GGA-PBEsol gives zinc-blende ZnSe (F-43m) ([110]–[001] shear strain: +2.4%) an energy relative to the unstrained cell of 1.595 meV/atom and a shear stress of 0.954 GPa.
GGA-PBEsol predicts that ordered In0.2Sc0.8N (I4/m) (+0.75% (001) biaxial strain) has a volume of 11.6 Å³ per atom.
HSE gives CuNCO (Pm) a calculated smallest direct gap of 2.432 eV and a median energy of the optical transitions of 5.556 eV.
LDA+SOC predicts that MnAg3 (Pm-3m) (remark: not the ground state) has a net moment of 1.05 μB per atom.
GGA-PBEsol gives Cu6InSn (P-6m2) (-1.5% (0001) biaxial strain) a density of states within about 0.2 eV of the Fermi level of 0.299 states/eV per atom, an energy relative to the unstrained cell of 4.269 meV/atom and a mean in-plane stress, positive in tension of -2.802 GPa.
r²SCAN+SOC gives HfWS2Se2 (P-3m1) a density of states within about 0.2 eV of the Fermi level of 0.278 states/eV per atom.
GGA-PBEsol gives NaCaLuF6 (P3) an elastic constant C33 of 156.6 GPa, an elastic constant C44 of 50.60 GPa, a Poisson's ratio (Hill average) of 0.272, a longitudinal speed of sound in a polycrystal of 5.272 km/s, a transverse speed of sound in a polycrystal of 2.952 km/s and an elastic Debye temperature of 429.4 K.
r²SCAN gives M-type LuTaO4 (+1% (001) biaxial strain) a calculated smallest direct gap of 4.752 eV.